| compound | system | method | remark | result |
|---|---|---|---|---|
| CH<sub>2</sub>OH(ads) on C<sub>2</sub>H<sub>5</sub>-precovered Ru(0001) with a C<sub>2</sub>H<sub>5</sub> areal density of 5.9 × 10^14 cm⁻² | lateral cell area: 1.02 nm² | rev-vdW-DF2 | this method missed its lab check on clean surfaces | formation energy relative to CH<sub>4</sub>(g), H<sub>2</sub>O(g) and H<sub>2</sub>(g) 1.65 eV; ΔΔE_ads vs. clean surface (positive = weaker binding) 0.87 eV |
| Rh(CH2CHCHCH2)Cp adsorbed on Rh(100) | - | r2SCAN+rVV10//rev-vdW-DF2 | the same calculation in rev-vdW-DF2 missed its lab check; an adsorbate's ring lies on the surface, and has nearly left its metal | formation energy (against Rh(CH2CHCHCH2)Cp(g)) -4.63 eV; reaction energy of formation from solid rhodium, gaseous CH<sub>4</sub> and gaseous H<sub>2</sub> 7.49 eV |
| Ru(cyclo[CCHCHCHCHCH]) adsorbate on the Al/Ru-terminated RuAl(110) slab | - | r2SCAN+rVV10//rev-vdW-DF2 | the same calculation in rev-vdW-DF2 missed its lab check; an adsorbate's ring lies on the surface, and has nearly left its metal; the slab's lower magnetic state isn't used | reaction energy of formation from solid ruthenium, gaseous CH<sub>4</sub> and gaseous H<sub>2</sub> 6.75 eV |
| Cu(CH3N(CH3)CH2C(CH3)O)(dmap) adsorbed on Al/Cu-terminated θ-CuAl2(101) | dmap: 1-dimethylamino-2-propoxide | rev-vdW-DF2 | this method missed its lab check; a bond is so stretched that an adsorbate may be little more than its pieces | formation energy (reference states: Cu(s), CH<sub>4</sub>(g), H<sub>2</sub>O(g), NH<sub>3</sub>(g), H<sub>2</sub>(g)) 7.32 eV |
| Ir(cod)Cp adsorbed on Ir(111) precovered with 5.6 NH per nm² | 1.61 nm² cell, cod: 1,5-cyclooctadiene | RPBE//rev-vdW-DF2 | the same calculation in rev-vdW-DF2 missed its lab check on clean surfaces; the layer has a lower arrangement that the search missed; the search may have missed a lower arrangement of the layer | formation energy (against Ir(cod)Cp(g)) 0.26 eV |
| interstitial C near the interface of SiO2 on 4H-SiC(11-20) | 2.5 Å into the amorphous SiO2 from interface 2, bonded to 2 O + 1 Si at charge +2, bonded to 2 O + 1 Si at charge -2, Fermi level at the VBM of 4H-SiC, against graphite | HISS | one site in one model; includes a wider rearrangement of the stack; its rebonding leaves an atom further out short of a bond; the defect moves or rebonds away from this site; not converged with the cell's size; not checked against measurements | E<sub>f</sub> (q = +2) 2.19 eV |